First-principles data

[GGA-PBEsol] Al3 Bi1 O6 Sb2 in C2/m, no. 12: mean distance from Bi to its 2 nearest neighbours = 2.381 Å, mean distance from Sb to its 2 nearest neighbours = 2.336 Å